Computed values

ScAlGe in P4/nmm, (100) slab, 3.9 Å film / HISS (remark: doubtful: it includes the strain energy of another functional's geometry) / surface formation energy: 1.30 J/m2
Pd3TlH in Pm-3m, neutral Pd vacancy, 40-atom cell / r²SCAN / DOS within ~0.4 eV of E_F: 0.123 states/eV per atom
Au4Si in C222_1, (110) slab, 14.0 Å film / mBEEF (remark: doubtful) / DOS within ~0.2 eV of E_F: 0.166 states/eV per atom
Zr2Ta2WC5 in C2/m, (100) slab, 9.2 Å film / PET-MAD-S 1.6 (machine-learned potential) / surface formation energy: 3.52 J/m2
CuPbF6 in P-1, Al incorporated on the Cu sublattice, 1 in 4 / PBEsol+U / net magnetic moment of the simulation cell (spin only): 2 μ_B / maximum local spin moment: 0.768 μ_B
Co3PdZr2Si4 in C222 / r²SCAN / volumetric mass density: 6.916 g/cc / mean nearest-neighbour distance: 2.365 Å / a: 5.318 Å / lattice parameter b: 9.817 Å / length of lattice vector c: 5.317 Å / mean interatomic distance between cobalt and its 4 nearest neighbouring atoms: 2.258 Å
TaPtZn2 in P4mm, W incorporated on the Ta sublattice, 1 in 8 / HSE06 / DOS within ~0.4 eV of E_F: 0.233 states/eV per atom
Hf6ZrN7 in C2/m, S incorporated on the N sublattice (site 3 of 4), 1 in 21 / r²SCAN / a: 5.591 Å / lattice parameter b: 3.228 Å / length of lattice vector c: 18.60 Å / average distance from the dopant site to its 6 nearest neighbors: 2.498 Å / change in cell volume per atom: 2.311 %
UIr2Si2 in P4/nmm / PBEsol+SOC (remark: not the ground state; doubtful) / magnetization M: 0.15 μB/atom
CsFeF4 in P4/nmm, Ra incorporated on the Cs sublattice (site 2 of 2), 1 in 4 / GAM (remark: not the ground state) / net magnetic moment of the simulation cell (spin only): 19 μ_B / maximum local spin moment: 4.104 μ_B
CaAuP in P63/mmc, (11-20) surface, 4.2 Å film / r²SCAN / surface formation energy: 0.97 J/m2
Ca3SiO in Imma, In incorporated on the Ca sublattice (11-fold site), 1 in 18 / r²SCAN / maximum local spin moment: 0.112 μ_B
Co5Ni3Ag2 in P3m1, Rh incorporated on the Co sublattice (site 5 of 5), 20% Rh / r2SCAN+rVV10 / DOS within ~0.4 eV of E_F: 0.825 states/eV per atom / spin polarization P close to the Fermi level: -62.63 % / net magnetic moment of the simulation cell (spin only): 10.37 μ_B / maximum local spin moment: 2.045 μ_B
Fe4P2O11 in P-1 / PBEsol+DMFT (remark: not the ground state) / largest paramagnetic-state d-shell local moment at long times: 4.742 μ_B / largest instantaneous d-shell magnetic moment: 4.765 μ_B
Mg2Pt9Ga in P4/mmm, neutral Pt vacancy (site 4 of 4), 24-atom cell, from the pure elements / r2SCAN-L (remark: doubtful: it includes the strain energy of another functional's geometry) / formation energy: 0.84 eV
Heusler MnCo2Sn, Ta incorporated on the Sn sublattice, 1 in 8 / r²SCAN / substitutional energy: -0.92 eV